A 2D form of Re₂MoS₅Se was studied in HSE06@PBE (remark: doubtful), where its E_vac − E_VBM equals 5.08 eV.